Compound  Space group  Functional  Net moment [μB per atom]
MnAu3  I4/mmm  r²SCAN  0.00
orthorhombic Ba2MnTe3  Cmcm, #63  r2SCAN+rVV10  0.00
tetragonal TaVPd  P4/nmm, #129  r²SCAN  0.00
triclinic C22H22N4NiO4  P-1, #2  r2SCAN+rVV10  0.04
Mn3Pt4Zn  Pmmm  r²SCAN  0.60
hexagonal HfMnAs2  P-6m2, #187  r²SCAN  0.00
triclinic MnP3O9 (manganese(III) metaphosphate)  P-1, #2  r2SCAN+U  0.00
monoclinic Y5NpN6  C2/m, #12  r²SCAN  0.00
Nb5V  Cmmm  r²SCAN  0.00
monoclinic Tl2ScNpS4  P2/m, #10  r2SCAN+rVV10  0.00
LaCe3O4Se3  Amm2  r²SCAN  0.09
tetragonal CaMnFeGe2  I-4m2, #119  r²SCAN  0.00
HgNpS2  P-3m1  r2SCAN+rVV10  0.75
K2CaNpSe4  P2/m  r2SCAN+rVV10  0.38
triclinic Li2FeIn(P2O7)2  P1, #1  r2SCAN+U  0.00
Ti5MnRu6  Immm  r²SCAN  0.32
monoclinic K3OsBr2F6  C2/m, #12  r²SCAN  0.00
LiNpMo2O8  C2  r2SCAN+U  0.33
hexagonal Ti3V2As3  P63/mcm, #193  r²SCAN  0.06
tetragonal MgCrIr2  P4/mmm, #123  r²SCAN  0.00
PuCuSbH  P3m1  r²SCAN  0.00
monoclinic Na2Cr3Cl8  C2/m, #12  r2SCAN+U+rVV10  0.00
tetragonal Sc2CrAgC  P4/mmm, #123  r²SCAN  0.49
Mn2Fe5Al  I4/mmm  r²SCAN  1.55
orthorhombic Ag2CrSe2F  Pmmn, #59  r²SCAN  0.50
trigonal CaFeTeO6  P312, #149  r2SCAN+U  0.44
orthorhombic MgV4O10  Pmm2, #25  r2SCAN+U  0.00
tetragonal RuSb2O6  P42/mnm, #136  r²SCAN  0.02
Ti2CrRh  P4/mmm  r²SCAN  0.21
V6FeRu5  Immm  r²SCAN  0.07
triclinic KPuSn2F8  P-1, #2  r2SCAN+U  0.42
ZrNi4Ag  F-43m  r²SCAN  0.00